Formula	System	Method	Remark	Adsorption energy for molecular (undissociated) adsorption, negative if favourable [eV]
a-SiO$_{2}$ slab with 4.1 surface OH per nm²	tris(acetylacetonato)iridium adsorbed on a full inhibitor layer of (dimethylamino)trimethylsilane (bound by SiMe3(NMe2) + H* → SiC3H9* + C2H7N; 2.8 per nm²), lateral cell area: 1.45 nm²	ωB97M-V//r2SCAN+rVV10	not checked against measurements; crowded by its periodic images; one patch of a glass that a learned potential made; the slab has a lower form	-1.01
clean W(110) surface	WCl5 adsorbed on a full inhibitor layer of butanethiol (bound by BuSH → C4H9* + S* + ½ H2; 2.7 per nm²), lateral cell area: 1.48 nm²	r2SCAN+rVV10	not checked against measurements; it binds more strongly between the inhibitors; the adsorbed precursor is ionized, so this holds only at about one per cell	-1.54
amorphous Si3N4 with 4.3 NH2 and 4.3 NH per nm²	bis(cyclopentadienyl)ruthenium adsorbed on a full inhibitor layer of butanal (bound by butanal → C4H8O*; 0.9 per nm²), 1.16 nm² cell	HSE06-D3(BJ)//r2SCAN+rVV10	not checked against measurements; one patch of a glass that a learned potential made; the slab has a lower form	-0.99
Al$_{2}$O$_{3}$ (amorphous, bare surface)	(dimethylamino)trimethylsilane adsorbed, lateral cell area: 1.11 nm²	HSE06-D3(BJ)//r2SCAN+rVV10	not checked against measurements; one patch of a glass that a learned potential made	-1.98
clean Ru(0001) surface	(cyclopentadienyl)tris(dimethylamido)hafnium adsorbed on a full inhibitor layer of N,N-dimethylaniline (bound by PhNMe2 → C8H10N* + ½ H2; 1.9 per nm²), less one molecule per cell,, lateral cell area: 1.57 nm²	optB88-vdW//r2SCAN+rVV10	not checked against measurements	-1.43